DFT results

Calculations on the gas-phase dissociation n-C3F7OCH3 → C2F5 + CH3OCF2 (parent molecule: heptafluoropropyl methyl ether) with r2SCAN-D4//ωB97X-D3(BJ) (remark: not checked against measurements) yield a bond dissociation energy D_0 of 3.57 eV.
With r2SCAN, we obtain for vacancy-mediated Sn diffusion on the Hf sublattice in monoclinic HfO2 (path: the lowest for long-range travel along one line, charge -4) (remark: not checked against measurements) an E_mig of 2.85 eV.
With PBEsol, we obtain for the antipolar Pbca phase of ZrO2 with 6.25% Ge substitution on the cation sublattice (-2% biaxial strain relative to the polar phase's (001) plane, lowest-energy orientation for this phase, one Zr30Ge2O64 SQS cell) (remark: not checked against measurements) an energy referenced to the polar Pca21 film of -5.8 meV per formula unit.
With RPBE//r2SCAN+rVV10, we obtain for the etch step (*O)SiF3 + HF(g) → *OH + SiF4(g) (HF breaking the last Si-O back bond, with a neighbouring group of the surface as the proton's relay; once the site has reacted with 1 HF) on amorphous SiO2 with 4.1 OH per nm² (at a site where one Si atom starts bonded to F at 1.56, F at 1.57, F at 1.57, O at 1.59 Å, 1.45 nm² cell) (remark: r2SCAN+rVV10 missed its lab check on barriers; a higher saddle may lie on the way; a lower path may exist; one patch of a glass that a learned potential made; one site of one small amorphous model; the saddle covers only a later part of the step; the saddle covers only part of the step; the surface is metastable, as it has a lower form) an ETS − E_products(ads) of 2.55 eV.